| Compound | Space group | Case | Functional | Remark | Defect formation energy [eV] |
|---|---|---|---|---|---|
| ZrRuAl | P31m | neutral Zr-on-Al antisite, 27-atom cell, from the pure elements | r²SCAN | - | 1.05 |
| Zn3HgMg2S6 | Cm, no. 8 | neutral V_Zn (site 3 of 3), supercell size: 36 atoms, reference: pure elements | HSE06 | - | 4.21 |
| PdPbO2 | Imma, no. 74 | neutral V_Pd, supercell size: 32 atoms, reference: pure elements | r2SCAN+rVV10 | - | 2.10 |
| Sn3Pd12Nb | P4/mmm, no. 123 | neutral Sn_Pd (site 2 of 5), supercell size: 32 atoms, reference: pure elements | GGA-PBEsol | - | 2.08 |
| Pt2WGe3 | Pmc21, no. 26 | neutral Ge_i, supercell size: 24 atoms, reference: pure elements | GGA-PBEsol | - | 4.74 |
| RuLu6O12 | R-3, no. 148 | neutral Li_i, supercell size: 38 atoms, reference: pure elements | SevenNet-l3i5 (machine-learned potential) | - | -2.46 |
| InCa6O8 | Fm-3m, no. 225 | neutral B_i, supercell size: 30 atoms, reference: pure elements | HSE06 | doubtful: it includes the strain energy of another functional's geometry | -6.20 |
| Co4FeZr | F-43m, no. 216 | neutral Fe_Co, supercell size: 24 atoms, reference: pure elements | GGA-PBEsol | - | 0.04 |
| ordered In0.375Ga0.375Al0.25Sb | Cm, no. 8 | neutral V_Sb (next to 4 Ga), supercell size: 48 atoms, reference: pure elements | GGA-PBEsol | doubtful | 2.73 |
| In2GaP3 | Pmn21 | neutral P-on-In antisite (site 1 of 2), 24-atom cell, from the pure elements | MACE-MPA-0 (machine-learned potential) | - | 1.73 |
| B2 InY | - | neutral V_In, yttrium-rich, 32 atoms/cell | MACE-MPA-0 (machine-learned potential) | - | 0.53 |
| ordered Sb2Se1.5Te1.5 | - | neutral V_Te (site 1 of 3) in a sheet, supercell size: 20 atoms, reference: pure elements | r²SCAN | - | 1.40 |
| VMg6CaO8 | P4/mmm, no. 123 | neutral v_O (next to 5 Mg and 1 V), supercell size: 32 atoms, reference: pure elements | r2SCAN+D3(BJ)-ATM | - | 6.89 |
| ZnAuZr2 | P4/mmm, no. 123 | neutral Zn_Au, supercell size: 32 atoms, reference: pure elements | r²SCAN | - | 0.47 |
| VBr2I | Cmcm | neutral V vacancy, 32-atom cell, from the pure elements | HSE06+D3(BJ) | doubtful: it includes the strain energy of another functional's geometry | 5.56 |
| ZnAg2Sc | P4mm, no. 99 | neutral Ag_Sc, supercell size: 32 atoms, reference: pure elements | PET-MAD-S 1.6 (machine-learned potential) | - | 0.84 |